DFT results

α-CaF2, interstitial hydrogen atom (H(i)), charge +1, D2h symmetry by RPBE at r2SCAN's lattice => mean distance from H to 2 F neighbours (for the defect's H) 1.131 Å, distance H···F (to the nearest acceptor that the defect's H faces) 1.132 Å